DFT results

Formula & Symmetry & experiment & Theory & Lattice constant a [Å] & Lattice constant c [Å] \\
\hline
AgInSe$_2$ & R$\bar{3}$m, #166 & a = 3.947, c = 19.884 Å (α-NaFeO2 type, 300 K, high-pressure phase, metastable at 1 bar) & DFT-r2SCAN & 3.964 & 19.90 \\